According to B2GP-PLYP-D3(BJ)//ωB97X-D3(BJ), F⁺ fragment ion production via e⁻ + C<sub>3</sub>F<sub>6</sub> → CF<sub>3</sub>CFCF + F⁺ + 2e⁻ in the gas phase (parent molecule: hexafluoropropene) (remark: this method's mean absolute error is over its lab check's limit) has a thermochemical threshold energy at 0 K of 22.73 eV. At the r²SCAN with HSE06 band edges level, Si<sub>O</sub> in bixbyite yttrium oxide (remark: an unsure finite-size correction; a charge may not be stable; the host's gap may be too narrow) shows a transition level above valence band (+6/+5) of 1.98 eV and a transition level below conduction band (+6/+5) of 3.67 eV. According to ωB97M-V/SMD//B3LYP-D4 with 12 explicit outer waters, aqueous complex formation ([Zn(H<sub>2</sub>O)<sub>6</sub>]^2+ + C<sub>7</sub>H<sub>5</sub>O<sub>2</sub>^- = [Zn(C<sub>7</sub>H<sub>5</sub>O<sub>2</sub>)(H<sub>2</sub>O)<sub>5</sub>]^+ + H<sub>2</sub>O) (ligand, in any protonation state: benzoate) (remark: this method missed its lab check; the method's mean absolute error on like measurements is 1.8 log units) has a log10 of the binding constant at 25 °C of 4.5 and a standard Gibbs energy of reaction at 25 °C of -25.8 kJ/mol. According to r²SCAN on HSE06 geometries, the B<sub>Si</sub>–Au<sub>Si</sub> center in diamond cubic silicon (Fd-3m) (charge +1, spin 1/2, about C3v symmetry, nucleus: Si with 4 Si at 2.35 to 2.38 Å, 6.2 Å from the atom with the most spin, mean of 3 alike) (remark: sensitive to the k-mesh; the isotropic part lacks core polarization) has an isotropic ²⁹Si hyperfine coupling a of -13.1 MHz and an axial ²⁹Si hyperfine coupling b (A∥ = a + 2b) of -3.71 MHz.